underdense amorphous InGaZnO4 of density 4.75 g/cm³, O atom (bonded to 2 Ga and 1 Zn; to 1 In and 2 Ga without the defect; 3.38 Å from the defect) at an O vacancy (charge 0; the missing O was bonded to 1 In and 2 Zn; nearest metals In at 2.0 Å, Zn at 2.2 Å, Zn at 2.6 Å, Ga at 3.1 Å and Ga at 3.3 Å); r²SCAN (remark: such values missed their lab check; a learned potential made the glass; includes a lasting rearrangement of the glass; the sign means little, as η is near 1); ¹⁷O C_Q 4.20 MHz; asymmetry ηQ of the quadrupole coupling tensor 0.95
O vacancy with added NH near the interface of amorphous Al2O3 on bixbyite In2O3(001), 0.0 Å inside the bixbyite In2O3 layer, measured from interface 1; HISS (remark: one site in one model; not checked against measurements); passivation reaction energy (negative if exothermic) exchanging atoms with N2 molecules and H2 molecules (Fermi level at mid-gap of bixbyite In2O3) 0.11 eV; passivation reaction energy (negative if exothermic) from NH3, releasing H2 (Fermi level at mid-gap of bixbyite In2O3) 1.34 eV